Computed values

| formula | symmetry | method | mean separation ⟨d⟩ between phosphorus and its 2 closest neighbors [Å] |
|---|---|---|---|
| Na3P2NO6 | Imm2 | PBEsol | 1.523 |